First-principles data

formula; symmetry; theory; EFG V_zz (Au) [×10²¹ V/m²]; gold electric field gradient (EFG) asymmetry parameter; abs(C_Q) for Au [MHz]; highest NQR transition frequency for Au [MHz]
AuZnSn2; R3m; DFT-r2SCAN; 9.39; 0.01; 124; 62.1